We ran HSE06 ΔSCF on r2SCAN geometries on a complex of Al incorporated on the Hf sublattice and an interstitial Cu atom in monoclinic HfO2 (charge -2, atom: Al with 5 O at 1.86 to 1.99 Å and 1 Cu at 2.56 Å, part of the defect) (remark: such values missed their lab check, which had only other elements) and found that its Al 2p core-level binding energy shift relative to substitutional Al on the Hf site in charge state -1 is -0.20 eV.

We ran r2SCAN+rVV10 on the band of the In-O stretch of O bonded to In and Mo (2 modes per cell) at the reacting site after the step MoO2Cl2 → MoO2Cl* + Cl* on bare cubic bixbyite In2O3(111) (cell area 1.8 nm²) (remark: such values missed their lab check in r2SCAN+rVV10; other bonds also changed, which the equation doesn't show; noisy force constants; the product may have lower forms; less sure, as it couples to atoms that were held) and found that its minimum harmonic wavenumber among the band's modes is 344 cm-1, its highest harmonic normal-mode frequency within the band is 366 cm-1, its ω_harm for an E-field along the surface normal is 365 cm-1 and its harmonic IR band position for light polarized parallel to the surface is 345 cm-1.

We ran r2SCAN meta-GGA on Si diffusion along the fcc-Al (001) Σ5 twist grain boundary (remark: this method missed its lab check) and found that its vacancy-mediated migration barrier of substitutional Si on Al sites along [310], as an Si–vacancy pair is 0.42 eV, its vacancy-mediated migration barrier of substitutional Si on Al sites along [-130], as an Si–vacancy pair is 0.36 eV, its Si interstitial/interstitialcy migration energy, [310] direction is 0.55 eV and its Si interstitial/interstitialcy migration energy, [-130] direction is 0.57 eV.

We ran LAK on r2SCAN geometries on an In atom (bonded to 6 O at 2.13 to 2.27 Å) in amorphous oxide with a metal composition of In:Ga:Zn = 3:1:1 (quenched, defect-free, sample ID 5) (remark: such values missed their lab check, which had only other elements; a learned potential made the glass) and found that its indium-115 quadrupolar coupling C_Q is -118 MHz.

We ran DD-r2SCAN on a complex of Mg incorporated on the B sublattice and Mg incorporated on the B sublattice in c-BN (ground-state structure at each charge state q) (remark: not checked against measurements) and found that its (0/-) defect level above the top of the valence band is 0.81 eV, its pressure coefficient of the (0/-1) transition level relative to the valence band maximum is 2 meV/GPa and its pressure coefficient of the depth of the (0/-1) charge transition level below the conduction band edge is 2 meV/GPa.

When a complex of W incorporated on the Hf sublattice and Y incorporated on the Hf sublattice in ordered Hf0.5Zr0.5O2 (space group Pc) (polar orthorhombic phase, Hf and Zr in alternate (001) planes, charge -1, spin 1, about C1 symmetry, nucleus: Zr with 7 O at 2.04 to 2.31 Å, 3.43 Å from the atom with the most spin) is calculated with HSE06 hybrid DFT (remark: hardly checked against measurements for such a metal; the isotropic part is numerically unsure by about 3 MHz; the isotropic part lacks core polarization), the ⁹¹Zr hyperfine interaction tensor eigenvalue closest to zero is -4.63 MHz, the ⁹¹Zr principal hyperfine coupling constant of intermediate magnitude is -5.10 MHz and the ⁹¹Zr hyperfine interaction tensor eigenvalue of greatest magnitude is -6.22 MHz.

When a complex of Cl incorporated on the O sublattice and an interstitial F atom in monoclinic ZrO2 (space group P21/c) (charge +1, spin 1/2, on the O site with 3 Zr at a mean 2.09 Å, about C1 symmetry, nucleus: Zr with 7 O at 2.04 to 2.36 Å and 1 Cl at 2.92 Å, 2.18 Å from the atom with the most spin) is calculated with HSE06 hybrid DFT (remark: this charge is never the stable one; the isotropic part lacks core polarization), the axial hyperfine parameter b of ⁹¹Zr (defined by A∥ = a + 2b) is 0.48 MHz.

We ran PBEsol ΔSCF on r2SCAN+rVV10 geometries on a Ta atom (in C6H18N3Ta; bonded to 3 N, and to 2 O of the surface) of the adsorbed product of the step O-H* + O-Ta(NMe2)4* → (O)2Ta(NMe2)3* + HNMe2 (earlier: Ta(NMe2)5 binds at O-H and loses NMe2 as HNMe2) on amorphous InGaZnO4 with 6.9 OH per nm² (coverage 0.86 per nm²) (remark: its lab check passed, but had no case like this; one small patch, and a learned potential made the glass; the surface is metastable, as it has a lower form; its calibration, in a metal, may not carry over; the product may have lower forms; less sure for a transition metal in a compound) and found that its BE(Ta 4f7/2) relative to E_vac of the surface prior to adsorption (single-line experimental calibration) is 29.75 eV.

When diffusion of the interstitial B along the Σ5 (210)[001] symmetric tilt grain boundary in L12 Al3Sc is calculated with RPBE (remark: not checked against measurements), the barrier height for diffusive migration along [001] is 0.62 eV, the barrier height for diffusive migration along [1-20] is 1.03 eV, the migration barrier along the easiest direction, referenced to bulk is -0.94 eV and the migration barrier in the easiest direction minus the bulk's, plus the segregation energy is -1.66 eV.

When a C atom (in C2H7OSn; bonded to 3 H and Sn; one of 2 alike) of the adsorbed product of the step O-SnMe3* + H2O → O-SnMe2(OH)* + CH4 (earlier: SnMe4 binds at O-H and loses Me as CH4) on hydroxylated wurtzite ZnO(0001) with a bridging OH density of 5.6 × 10¹⁴ cm⁻² (adsorbed at an areal density of 0.92/nm²) is calculated with r2SCAN on r2SCAN+rVV10 geometries (remark: the slab has an unscreened polarization field; the product may have lower forms), the atoms-in-molecules (AIM) charge on C in the ground state is -0.47 e, the q_Bader(C) with the core hole (hole charge included) is -1.25 e, the increase in the adsorbate's Bader electron population with the core hole (an overestimate of the charge transfer) is 0.20 and the range of initial-state C 1s core-level shifts among like atoms (max − min) is 0.32 eV.

When Mn migration by the vacancy mechanism in HfC (space group Fm-3m) (on C's site, paired with a vacancy of C, rich limits set by the pure elements or spontaneous vacancies, ignoring other compounds) is calculated with PBEsol on r2SCAN geometries (remark: the same calculation in r2SCAN missed its lab check; diffusion in real samples may be far faster), the activation energy for diffusion including vacancy formation in the hafnium-rich limit is 2.09 eV and the activation energy for diffusion including vacancy formation in the carbon-rich limit is 3.30 eV.

When the first saddle point on the aqueous acid-hydrolysis path with H3O⁺ for Si-Ge bond cleavage in the SiGe model cluster SiH2(OH)-GeH3 (3 further explicit waters, etchant at 1 mol/L, direct path with no adduct; at this point: Si-O forms, Si-Ge breaks and H transfer) is calculated with B3LYP-D4/C-PCM, the interatomic distance r(Si-Ge) for the bond to the departing group is 3.235 Å, the unsigned wavenumber of the imaginary mode is 70 cm-1, the forming Si–O bond distance is 1.696 Å and the angle between the forming bond and the leaving-group bond is 177 degrees.

We ran HSE06 hybrid DFT on polar orthorhombic (Pca21) Hf0.5Zr0.5O2 with Li on 6.25% of the cation sites and compensating vacancies on 4.69% of the O sites (stress-free, one quasi-random Hf15Zr15Li2O61 cell) (remark: not checked against measurements; the polar phase is strongly distorted) and found that its a lattice parameter is 5.217 Å, its lattice parameter b is 5.056 Å and its lattice parameter c is 5.098 Å.

When an O atom (of a hydroxyl; neighbours In at 2.23 Å (which has 6 O), In at 2.30 Å (6 O), In at 2.48 Å (6 O); H at 0.974 Å; 0.97 Å from the defect) at interstitial H (charge +1; as a hydroxyl; nearest metals In at 2.6 Å, Zn at 2.7 Å, In at 2.8 Å, In at 2.8 Å and Ga at 2.9 Å) in amorphous oxide with a metal composition of In:Ga:Zn = 5:1:6 is calculated with HSE06 ΔSCF on r2SCAN geometries (remark: a learned potential made the glass; without the cell's charged background, about 0.2 eV higher per unit of positive charge), the O 1s BE shift vs. mean O BE of the defect-free film is 1.49 eV.

When Ge migration by the vacancy mechanism in Mo3Al (space group Pm-3n) (starting from Ge on Mo's site and a vacancy of Mo, whose lowest pair has Ge moved to Al's site) is calculated with optB86b-vdW on r2SCAN geometries (remark: not checked against measurements; the host rearranges differently round the pair and the lone vacancy), the binding energy of the solute–vacancy pair (positive values mean binding) is 1.43 eV.

We ran r2SCAN+rVV10 on a shorted capacitor of monoclinic (P21/c) HfO2 (001) between RuAl(110) electrodes (8 cation planes thick, clamped to the polar phase's lattice, twofold axis a along the polar phase's long axis, CsCl-type RuAl strained to fit the film, abrupt single-domain model) (remark: not checked against measurements) and found that its magnitude of the out-of-plane electric field in the film is 0.3 MV/cm.

We ran HSE06 on r2SCAN+rVV10 geometries on wz-GaN:Mg,Hf with 8.33% Mg and 8.33% Hf as percentages of all cation sites ((0001) layer, -2% biaxial strain, one quasi-random Ga40Mg4Hf4N48 structure, lowest polarization-inversion path found with no constraint on the path, 48 formula units) (remark: not checked against measurements) and found that its ferroelectric switching barrier is 104.2 meV per formula unit.

When an intermediate of the gas-phase ligand exchange NbH3Cp2 + Al(CH3)3 → NbH3(CH3)Cp + Al(CH3)2Cp (2S+1 = 1, both reactant-side and product-side bonds present) is calculated with PBE0-D3(BJ)//ωB97X-D3(BJ) (remark: not checked against measurements), the ΔH_298 with respect to the isolated reactants is 104.0 kJ/mol.

When an O atom (bonded to 1 In and 2 Ga; 3.42 Å from the defect) at interstitial H (charge -1; as a hydroxyl; nearest metals Ga at 2.4 Å, In at 2.8 Å, Ga at 2.9 Å, Ga at 3.1 Å and Ga at 3.4 Å) in amorphous indium-gallium oxide (1:2 In:Ga) is calculated with r2SCAN meta-GGA (remark: such values missed their lab check; a learned potential made the glass; metals trap two of the electrons, and in HSE06 such forms are almost never as stable as charge +1), the electric quadrupole coupling constant C_Q of the O-17 nucleus is 5.75 MHz and the asymmetry parameter of the nuclear quadrupole interaction is 0.43.

When an O atom (bonded to H and Si, and to Ru of the surface; donating an H bond to O) of intact adsorbed SiMe3(OH) on (2×2)-O/Ru(0001) (0.25 ML, hcp hollow) (adsorbed at an areal density of 0.99/nm²) is calculated with r2SCAN+rVV10, the oxygen–hydrogen bond length is 0.97 Å, the oxygen–silicon bond length is 1.70 Å, the bond length between adsorbate O and surface Ru is 2.22 Å, the hydrogen-bond distance from the donated H to the O acceptor is 2.04 Å and the z − z(top heavy atom of the adsorbate-free surface) is 1.0 Å.

We ran HSE06 on r2SCAN geometries on an O atom (bonded to 2 Ga and 1 Zn; 2.40 Å from the defect) at an O vacancy (charge +2; the missing O was bonded to 2 Ga and 1 Zn; nearest metals Ga at 2.3 Å, Ga at 2.5 Å, Ga at 2.6 Å, Zn at 3.1 Å and Ga at 3.4 Å) in amorphous Ga-Zn oxide (Ga:Zn = 2:1) (remark: such values missed their lab check; a learned potential made the glass) and found that its electric quadrupole coupling constant C_Q of the O-17 nucleus is 5.50 MHz.

We ran r2SCAN meta-GGA on vanadium incorporated on the Ga sublattice in ordered Ga0.75Al0.25P (space group P-43m) (ordered phase of the alloy) and found that its net atomic charge of V from Bader analysis, defect charge state +1 is 1.38 e, its net atomic charge of V from Bader analysis, defect charge state 0 is 1.32 e and its net atomic charge of V from Bader analysis, defect charge state -1 is 1.19 e.

When an interstitial Mg atom in InAs (+2 charge state, 1 × 10²⁰ defects per cm³, at 300 K within the relaxation time approximation, excluding scattering by free carriers) is calculated with PBEsol (partly with r2SCAN force constants) + T-matrix and Boltzmann transport (remark: the same calculation in r2SCAN missed its lab check on dopants that give free carriers; the defect's scattering is probably a little low; the host's gap nearly or wholly closes in this functional), the phonon frequency at 50% cumulative lattice thermal conductivity is 0.89 THz and the mean free path below which phonons carry 50% of the heat is 400 nm.

We ran r2SCAN meta-GGA on the 12 Zn atoms in amorphous oxide with a metal composition of In:Ga:Zn = 1:4:1 (quenched, defect-free, sample ID 5) (remark: not checked against measurements; a learned potential made the glass) and found that its mean initial-state Zn 1s BE shift of the 7 atoms with 4 O nearest neighbors (vs. the overall Zn mean) is 0.11 eV and its mean initial-state Zn 1s BE shift of the 5 atoms with 5 O nearest neighbors (vs. the overall Zn mean) is -0.15 eV.